Crystal	Space group	System	Functional	Result	observed
hexagonal Si1 Sn1	P63mc	-	DFT-PBE	mass density 4.371 g/cm3; avg. NN distance rNN 2.622 Å; lattice parameter a 4.275 Å; unit-cell parameter c 7.047 Å; average Sn-site bond length (4 nearest neighbors) 2.626 Å	-
Mg4SSe3	Cm	-	DFT-PBEsol	mass density 3.018 g/cm3; avg. NN distance rNN 2.511 Å; lattice parameter a 15.20 Å; length of lattice vector b 4.172 Å; unit-cell parameter c 7.221 Å; β angle of the conventional unit cell 118.3 deg	-
rhombohedral Mg2 O6 Sn1 Ti1	R3	-	DFT-PBE	mass density 4.650 g/cm3; avg. NN distance rNN 1.990 Å; lattice parameter a 5.218 Å; unit-cell parameter c 14.14 Å; average Ti-site bond length (6 nearest neighbors) 2.009 Å	-
hexagonal Bi1 Ga1 Ir2	P-6m2	-	DFT-PBE	mass density 14.20 g/cm3; avg. NN distance rNN 2.644 Å; lattice parameter a 3.990 Å; unit-cell parameter c 5.622 Å; average Bi-site bond length (6 nearest neighbors) 2.758 Å	-
rhombohedral Au1 C2 Cs1 N2	R-3	-	DFT-PBE	mass density 3.354 g/cm3; avg. NN distance rNN 1.656 Å; lattice parameter a 8.604 Å; unit-cell parameter c 26.55 Å; average Cs-site bond length (6 nearest neighbors) 3.277 Å	-
wurtzite magnesium telluride	-	-	DFT-PBEsol	mass density 3.775 g/cm3; avg. NN distance rNN 2.788 Å; lattice parameter a 4.562 Å; unit-cell parameter c 7.413 Å; smallest separation between any magnesium atom and another atom 2.788 Å	density 3.85 g/cm³ (wurtzite), a = 4.529, c = 7.345 Å (wurtzite)
NiPd	P63/mmc	-	DFT-PBE	mass density 10.26 g/cm3; avg. NN distance rNN 2.633 Å; lattice parameter a 2.696 Å; unit-cell parameter c 8.496 Å; average Ni-site bond length (12 nearest neighbors) 2.664 Å	-
hexagonal Li1 Sc1 Y6	P-6m2	-	DFT-PBE	mass density 4.017 g/cm3; avg. NN distance rNN 3.438 Å; lattice parameter a 7.075 Å; unit-cell parameter c 5.581 Å; average Sc-site bond length (12 nearest neighbors) 3.482 Å	-
InGa3AlN5	P1	P1 order with 60% unlike pairs	DFT-PBE	mass density 5.674 g/cm3; avg. NN distance rNN 1.958 Å; lattice parameter a 5.644 Å; length of lattice vector b 6.542 Å; unit-cell parameter c 7.309 Å	-
NiSc2SnO6	P-6m2	-	DFT-PBEsol	mass density 5.159 g/cm3; avg. NN distance rNN 1.974 Å; lattice parameter a 3.486 Å; unit-cell parameter c 11.11 Å; average Sc-site bond length (7 nearest neighbors) 2.229 Å	-
tetragonal F2 Rb4 Se2 Sr1	P4/mmm	-	PBE+D3(BJ)	mass density 2.804 g/cm3; avg. NN distance rNN 2.886 Å; lattice parameter a 4.879 Å; unit-cell parameter c 15.56 Å; average Rb-site bond length (2 nearest neighbors) 2.630 Å	-
beta-Sn-type indium monoantimonide	-	-	DFT-r2SCAN	mass density 7.121 g/cm3; avg. NN distance rNN 3.035 Å; lattice parameter a 5.853 Å; unit-cell parameter c 3.221 Å; average In-site bond length (6 nearest neighbors) 3.097 Å	InSb (cubic, F-43m): density 5.789 g/cm³ (single crystal, 298 K)
orthorhombic Mg1 O10 Sn4 Zn1	Amm2	-	DFT-PBE	mass density 5.549 g/cm3; avg. NN distance rNN 2.037 Å; lattice parameter a 10.37 Å; length of lattice vector b 3.991 Å; unit-cell parameter c 10.48 Å; average Sn-site bond length (6 nearest neighbors) 2.104 Å	-
tetragonal hafnium zirconate	I41/a	-	DFT-PBE	mass density 8.112 g/cm3; avg. NN distance rNN 2.067 Å; lattice parameter a 5.104 Å; unit-cell parameter c 10.49 Å	-
KYHf2O6	P4/mmm	-	DFT-r2SCAN	mass density 7.227 g/cm3; avg. NN distance rNN 2.184 Å; lattice parameter a 4.044 Å; unit-cell parameter c 8.164 Å; average Y-site bond length (12 nearest neighbors) 2.721 Å	-
GeTi2O6	C222	-	DFT-PBE	mass density 2.519 g/cm3; avg. NN distance rNN 1.791 Å; lattice parameter a 5.708 Å; length of lattice vector b 9.793 Å; unit-cell parameter c 6.235 Å; average Ti-site bond length (4 nearest neighbors) 1.818 Å	-
trigonal C5 Si4 Zr1	P3m1	-	DFT-PBEsol	mass density 3.832 g/cm3; avg. NN distance rNN 1.914 Å; lattice parameter a 3.165 Å; unit-cell parameter c 13.17 Å; average Zr-site bond length (4 nearest neighbors) 2.116 Å	-
tetragonal O6 Sn1 Sr2 Zr1	I4/m	-	DFT-r2SCAN	mass density 5.855 g/cm3; avg. NN distance rNN 2.174 Å; lattice parameter a 5.743 Å; unit-cell parameter c 8.277 Å; average Zr-site bond length (6 nearest neighbors) 2.084 Å	-
Mg2Hg3SeTe4	Imm2	-	DFT-r2SCAN	mass density 6.130 g/cm3; avg. NN distance rNN 2.753 Å; lattice parameter a 4.586 Å; length of lattice vector b 22.76 Å; unit-cell parameter c 6.436 Å; average Mg-site bond length (4 nearest neighbors) 2.789 Å	-
body-centered cubic elemental tin	-	-	DFT-PBE	mass density 7.142 g/cm3; avg. NN distance rNN 3.298 Å; lattice parameter a 3.808 Å; smallest separation between any tin atom and another atom 3.298 Å	Sn (white tin (β, body-centred tetragonal), I41/amd): density 7.3 g/cm³
orthorhombic Al1 As1 In1 P1	Pmm2	-	DFT-PBE	mass density 4.141 g/cm3; avg. NN distance rNN 2.476 Å; lattice parameter a 4.106 Å; length of lattice vector b 4.136 Å; unit-cell parameter c 5.848 Å; average Al-site bond length (4 nearest neighbors) 2.453 Å	-
SbGaAl2N4	P-42m	-	DFT-PBEsol	mass density 5.009 g/cm3; avg. NN distance rNN 1.972 Å; lattice parameter a 4.627 Å; unit-cell parameter c 4.668 Å; average Sb-site bond length (4 nearest neighbors) 2.208 Å	-
Mg2Hg2S3Se	P3m1	-	DFT-PBEsol	mass density 5.220 g/cm3; avg. NN distance rNN 2.510 Å; lattice parameter a 4.145 Å; unit-cell parameter c 13.37 Å; average Hg-site bond length (4 nearest neighbors) 2.570 Å	-
orthorhombic Al1 Ga1 N1 Sb1	Pmm2	-	DFT-PBE	mass density 5.047 g/cm3; avg. NN distance rNN 2.154 Å; lattice parameter a 3.172 Å; length of lattice vector b 4.111 Å; unit-cell parameter c 5.867 Å; average Sb-site bond length (4 nearest neighbors) 2.814 Å	-